The nitrogen–nitrogen complex (N_O–N_O) in rhombohedral LaAlO₃ (R3̄c, rhombohedral) (charge 0, C1 symmetry) was studied in RPBE at r2SCAN's lattice, where its bond length N-N (at the defect) equals 1.659 Å.